{"formula": "bare Mo(110) slab", "case": "bis(tert-butylimido)bis(dimethylamido)molybdenum adsorbed on a full inhibitor layer of butanethiol (bound by BuSH → C4H9S* + ½ H2; 5.9 per nm²), less one molecule per cell,, 1.54 nm² supercell", "xc": "rev-vdW-DF2//r2SCAN+rVV10", "remark": "not checked against measurements; its electronic state is in doubt", "molecular adsorption energy (negative if bound) [eV]": -0.68}
{"formula": "bare W(110) slab", "case": "MoO2Cl2 adsorbed on a full inhibitor layer of butanal (bound by butanal → C4H7O* + ½ H2; 4.0 per nm²), less one molecule per cell,, 1.48 nm² supercell", "xc": "rev-vdW-DF2//r2SCAN+rVV10", "remark": "not checked against measurements", "molecular adsorption energy (negative if bound) [eV]": -3.67}
{"formula": "a-SiO2 slab with 4.1 surface OH per nm²", "case": "ZrCl4 adsorbed, 1.45 nm² supercell", "xc": "optB88-vdW//r2SCAN+rVV10", "remark": "not checked against measurements; one patch of a glass that a learned potential made; the slab has a lower form", "molecular adsorption energy (negative if bound) [eV]": -1.28}
{"formula": "bare Ru(0001) slab", "case": "tetrakis(dimethylamido)hafnium adsorbed on a full inhibitor layer of butanoic acid (bound by nPrCOOH → C4H7O2* + ½ H2; 6.3 per nm²), 1.57 nm² supercell", "xc": "r2SCAN+rVV10", "remark": "not checked against measurements", "molecular adsorption energy (negative if bound) [eV]": -0.57}
{"formula": "a-Si3N4 with 4.3 NH2/nm² and 4.3 NH/nm²", "case": "MoCl5 adsorbed on a full inhibitor layer of 1,2-ethanedithiol (bound by ethanedithiol + NH2* → C2H5S2* + NH3; 3.4 per nm²), less one molecule per cell,, 1.16 nm² supercell", "xc": "HSE06-D3(BJ)//r2SCAN+rVV10", "remark": "not checked against measurements; one patch of a glass that a learned potential made; the reference layer relaxed to a lower form; the slab has a lower form", "molecular adsorption energy (negative if bound) [eV]": -1.43}
{"formula": "bare Cu(111)", "case": "H2 adsorbed on a full inhibitor layer of methanesulfonic acid (bound by MeSO3H → CH3SO3* + ½ H2; 5.4 per nm²), 1.48 nm² cell", "xc": "RPBE//r2SCAN+rVV10", "remark": "r2SCAN+rVV10 missed its lab check on layers' densities and losses", "molecular adsorption energy (negative if bound) [eV]": 0.52}
{"formula": "bare TiN(100) surface", "case": "bis(ethylbenzene)molybdenum adsorbed on a full inhibitor layer of butylphosphonic acid (bound by BuPO3H2 → PC4H10O3* + ½ H2; 5.6 per nm²), 1.78 nm² supercell", "xc": "r2SCAN+rVV10", "remark": "not checked against measurements", "molecular adsorption energy (negative if bound) [eV]": -0.51}
{"formula": "a-Al2O3 slab with 7.2 surface OH per nm²", "case": "pyrrole adsorbed, 1.11 nm² supercell", "xc": "optB88-vdW//r2SCAN+rVV10", "remark": "not checked against measurements; includes a surface proton's move; one patch of a glass that a learned potential made; the slab has a lower form", "molecular adsorption energy (negative if bound) [eV]": -1.05}